DFT results

r2SCAN+rVV10 predicts that Al2La5Se2 (Cmce, No. 64) has a N(EF) of 0.92 per eV per atom.
r2SCAN gives MoMgRa2O6 (Fm-3m, No. 225) a splitting of the top two valence bands of 0.00 eV.
r2SCAN+rVV10 gives VNi2S3 (P21/m, No. 11) a Vzz at the V nucleus of -3.70 ×10²¹ V/m², a V-site field-gradient asymmetry parameter of 0.14, an absolute value of the nuclear quadrupole coupling constant of vanadium of 4.65 MHz and a highest V NQR frequency of 0.994 MHz.
r2SCAN+rVV10 gives C15H18Cl2S2 (C2/c) a Bader partial charge averaged over C sites of -0.05 e, a Bader partial charge averaged over H sites of 0.05 e, a Bader partial charge averaged over S sites of 0.23 e and a Bader partial charge averaged over Cl sites of -0.33 e.
r2SCAN gives YIn(BO3)2 (R-3) a formation energy per atom of -2.82 eV atom⁻¹.
r2SCAN gives Ta2Ti4Ge5 (Ibam, No. 72) an ε2^inter(0.5 eV) of 64, an ε2^inter(0.75 eV) of 47, an ε2^inter(1 eV) of 35, an ε2^inter(1.25 eV) of 28, an ε2^inter(1.5 eV) of 24 and an ε2^inter(2 eV) of 23.
r2SCAN+rVV10 gives C3H5Cl3MnN2 (C2/c, No. 15) a modulus of elasticity in shear of 7.5 GPa, an E of 19.8 GPa, a Poisson's ratio ν of 0.32, a D_calc of 2.10 g/cc, a K of 17.8 GPa and an elastic anisotropy (universal index) of 0.91.
r2SCAN+rVV10 gives RbK2AcCl6 (P21/c) a mean atomic volume of 34.0 Å^3/atom.
r2SCAN predicts that Ru2Sc3 (I4/mmm, No. 139) has a mean atomic volume of 18.3 Å^3/atom.
r2SCAN gives ScZnAl2 (P4/mmm) an average interband contribution to Im(ε) in the 800–2500 nm range of 21.
r2SCAN gives Tl2ZnMg3Y2Gd (Amm2, No. 38) a plasma frequency ωp of 2.15 eV, a r.m.s. Fermi speed of 3.34 ×10⁵ m/s, a ρλ of 40.1 ×10⁻¹⁶ Ω m², a plasma frequency along the direction where it is lowest of 1.33 eV, a largest principal plasma frequency of 3.15 eV and a product of resistivity and electron mean free path along the most favourable axis of 19.2 ×10⁻¹⁶ Ω m².
r2SCAN predicts that AmSi2 (I41/amd) has an average interband contribution to Im(ε) in the 800–2500 nm range of 40.